Ag1 Ge1 In1 O4(100) surface (space group I-4, tetragonal), 13.5 Å thick film by HSE06 -> calculated smallest direct gap 2.201 eV
Ge1 Si1(001) surface (space group P4122, tetragonal), 4.2 Å layer with hydrogen surface passivation by HSE06 -> calculated smallest direct gap 3.372 eV
Cl6 K2 Li1 Sc1(100) surface (space group I4/m, tetragonal), 6.9 Å thick film by HISS -> calculated smallest direct gap 6.416 eV
Tl3ClBr2 (space group Immm), (100) surface, 11.5 Å film by LDA -> calculated smallest direct gap 1.875 eV
AlSe (aluminium monoselenide) (space group P63mc, hexagonal), 2D form, 1 ML by HSE06@PBE -> calculated smallest direct gap 3.420 eV
Cd3 Hg2 S1 Te4 (space group P1, triclinic) by HSE06 -> calculated smallest direct gap 0.712 eV
Cl6 Cs1 Hg1 In1(11-20) surface (space group P312, trigonal), 10.1 Å thick film by HISS -> calculated smallest direct gap 4.941 eV
Au1 Br3 K1(100) surface (space group C2/m, monoclinic), 21.5 Å thick film by HISS -> calculated smallest direct gap 1.457 eV
RbLiBr2 (space group Immm), (100) surface, 10.7 Å film by HSE12s -> calculated smallest direct gap 5.098 eV
F5 K1 Rb4(100) surface (space group I4/mmm, tetragonal), 5.9 Å thick film by r²SCAN -> calculated smallest direct gap 4.957 eV
Pb5 S3 Se2(100) surface (space group C2/m, monoclinic), 12.2 Å thick film by HSE06 -> calculated smallest direct gap 1.524 eV
Ca2 Mo1 N3 (space group P-1, triclinic) by HSE06 -> calculated smallest direct gap 1.976 eV